| compound | space group | case | functional | result |
|---|---|---|---|---|
| Ca2ZnSbAs | P21/m | at 300 K | r²SCAN+rVV10 | median phonon group velocity (heat-carrying modes, minimum-κ direction) 1.4 km s⁻¹; median lifetime of heat-carrying phonons along the direction of lowest thermal conductivity 9.3 ps |
| orthorhombic MnSbO4 | #65 | at a temperature of 600 K | r²SCAN+U | median phonon group velocity (heat-carrying modes, minimum-κ direction) 2.2 km s⁻¹; median lifetime of heat-carrying phonons along the direction of lowest thermal conductivity 7.1 ps |
| hexagonal WMo3Se8 | #187 | at a temperature of 300 K | r²SCAN+rVV10 | median phonon group velocity (heat-carrying modes, minimum-κ direction) 1.4 km s⁻¹; median lifetime of heat-carrying phonons along the direction of lowest thermal conductivity 150 ps |
| rhombohedral KPaAs2 | #166 | at a temperature of 600 K | r²SCAN+rVV10 | median phonon group velocity (heat-carrying modes, minimum-κ direction) 1.1 km s⁻¹; median lifetime of heat-carrying phonons along the direction of lowest thermal conductivity 11 ps |
| Sr5Si2P6 | Pbam | at 600 K | r²SCAN+rVV10 | median phonon group velocity (heat-carrying modes, minimum-κ direction) 2.2 km s⁻¹; median lifetime of heat-carrying phonons along the direction of lowest thermal conductivity 6.8 ps |
| trigonal InSnSe | #164 | at a temperature of 600 K | r²SCAN+rVV10 | median phonon group velocity (heat-carrying modes, minimum-κ direction) 1.1 km s⁻¹; median lifetime of heat-carrying phonons along the direction of lowest thermal conductivity 58 ps |
| LaI3 | Cmcm | at 300 K | r²SCAN+rVV10 | median phonon group velocity (heat-carrying modes, κ_max direction) 1.2 km s⁻¹; median τ of heat-carrying phonons along the κ_max direction 9.5 ps |
| orthorhombic RbDy2Cl7 | #62 | at a temperature of 300 K | r²SCAN+rVV10 | median phonon group velocity (heat-carrying modes, κ_max direction) 1.4 km s⁻¹; median τ of heat-carrying phonons along the κ_max direction 2.9 ps |
| LaZnPO | P4/nmm | at 300 K | r²SCAN | median phonon group velocity (heat-carrying modes, κ_max direction) 1.9 km s⁻¹; median τ of heat-carrying phonons along the κ_max direction 12 ps |
| tetragonal Sr2FeCrAsO3 | #129 | at a temperature of 600 K | r²SCAN | median phonon group velocity (heat-carrying modes, κ_max direction) 2.1 km s⁻¹; median τ of heat-carrying phonons along the κ_max direction 4.9 ps |
| orthorhombic Nd3TaO7 | #20 | at a temperature of 300 K | r²SCAN | median phonon group velocity (heat-carrying modes, minimum-κ direction) 1.8 km s⁻¹; median lifetime of heat-carrying phonons along the direction of lowest thermal conductivity 7.5 ps |
| quartz-type GeO2 | - | at a temperature of 600 K | r²SCAN | median phonon group velocity (heat-carrying modes, κ_max direction) 2.3 km s⁻¹; median τ of heat-carrying phonons along the κ_max direction 5.2 ps |
| rhombohedral YbOCl | #166 | at a temperature of 300 K | r²SCAN+rVV10 | median phonon group velocity (heat-carrying modes, minimum-κ direction) 1.5 km s⁻¹; median lifetime of heat-carrying phonons along the direction of lowest thermal conductivity 140 ps |
| tetragonal DyBi2O4Cl | #123 | at a temperature of 300 K | r²SCAN | median phonon group velocity (heat-carrying modes, minimum-κ direction) 1.2 km s⁻¹; median lifetime of heat-carrying phonons along the direction of lowest thermal conductivity 25 ps |
| orthorhombic Ge3O4 | #55 | at a temperature of 300 K | r²SCAN | median phonon group velocity (heat-carrying modes, minimum-κ direction) 2.0 km s⁻¹; median lifetime of heat-carrying phonons along the direction of lowest thermal conductivity 22 ps |
| orthorhombic Ca3In2As4 | #58 | at a temperature of 600 K | r²SCAN+rVV10 | median phonon group velocity (heat-carrying modes, minimum-κ direction) 1.7 km s⁻¹; median lifetime of heat-carrying phonons along the direction of lowest thermal conductivity 4.9 ps |